Calculated properties

At the GGA-PBE level, ScN [P63/mmc] shows an E − E_rocksalt of 337.3 meV per atom. At the GGA-PBE level, MgO [F-43m] (remark: doubtful: it includes the strain energy of another functional's geometry) shows an E − E_rocksalt of 101.9 meV per atom.